{"compound": "a 5-layer stack of WSe2 in AbA CaC AcA CaC AbA stacking", "system": "sites lettered from the bottom, anions in capitals", "method": "HSE06-D3(BJ) on r2SCAN+rVV10 geometries", "remark": "not checked against measurements", "potential step (top vacuum minus bottom vacuum) [mV]": 0.0, "out-of-plane 2D polarisation (positive upwards) [pC/m]": 0.000}
{"compound": "AbbA BccB-stacked parallel InSe bilayer", "system": "0.5 GPa out-of-plane compression, bottom-to-top site notation, anions capitalized", "method": "rev-vdW-DF2", "remark": "not checked against measurements", "potential step (top vacuum minus bottom vacuum) [mV]": -10.9, "frequency of the shearing vibration between rigid layers [cm^-1]": 14.7, "out-of-plane rigid-layer mode frequency [cm^-1]": 26.3, "difference in mean electrostatic potential at the atomic sites (upper layer minus lower) [mV]": -11.5}
{"compound": "polar AbA BcB configuration of parallel bilayer MoS2", "system": "stacking listed bottom to top, anions in uppercase", "method": "rev-vdW-DF2 in Quantum ESPRESSO on VASP's geometries", "remark": "not checked against measurements", "potential step (top vacuum minus bottom vacuum) [mV]": -63.0}
{"compound": "an antiparallel bilayer of PtS2 on GaS in AbbA AcB stacking", "system": "sites lettered from the bottom, anions in capitals, strained to a common lattice", "method": "HSE06-D3(BJ) on r2SCAN+rVV10 geometries", "remark": "not checked against measurements", "potential step (top vacuum minus bottom vacuum) [mV]": -31.5}
{"compound": "bilayer PtSe2 (antiparallel, AbC AcB stacking)", "system": "2 GPa out-of-plane compression, bottom-to-top site notation, anions capitalized", "method": "HSE06-D3(BJ) on r2SCAN+rVV10 geometries", "remark": "not checked against measurements", "potential step (top vacuum minus bottom vacuum) [mV]": 121.0}
{"compound": "3-layer stack of MoSi2N4 in AbBcBbA BaAcAaB AbBcBbA stacking", "system": "stacking listed bottom to top, anions in uppercase", "method": "HSE06-D3(BJ) on r2SCAN+rVV10 geometries", "remark": "not checked against measurements", "potential step (top vacuum minus bottom vacuum) [mV]": 0.0, "out-of-plane 2D polarisation (positive upwards) [pC/m]": 0.000}
{"compound": "MoS2/MoS2/WS2 trilayer (bottom to top) with AbA CaC AbA stacking", "system": "sites labeled bottom to top, uppercase for anions and lowercase for cations, strained to the same lattice parameter", "method": "HSE06-D3(BJ) on r2SCAN+rVV10 geometries", "remark": "not checked against measurements", "potential step (top vacuum minus bottom vacuum) [mV]": 25.6, "out-of-plane 2D polarisation (positive upwards) [pC/m]": 0.227}
{"compound": "polar Ab Bc configuration of parallel bilayer BN", "system": "-4% in-plane biaxial strain, sites labeled bottom to top, uppercase for anions and lowercase for cations", "method": "HSE06-D3(BJ) on r2SCAN+rVV10 geometries", "remark": "not checked against measurements", "potential step (top vacuum minus bottom vacuum) [mV]": 89.6}